DFT results

ScCl3 in R-3 by rVV10 -> computed band gap 3.48 eV
monoclinic BaSr₂CaSe₄ in #10, uniaxial strain ∥ [100]: -2% by DD-RSH-CAM -> computed band gap 3.52 eV
lonsdaleite Si, uniaxial strain ∥ [0001]: -1% by HSE12 -> computed band gap 1.17 eV [observed: unstrained Si (4H, P63/mmc): optical gap 1.2 eV (single crystal)]
monoclinic AlGa₃N₃As in #8, keeping the AlGa₃N₃P lattice by DFT-HSE06 -> computed band gap 0.00 eV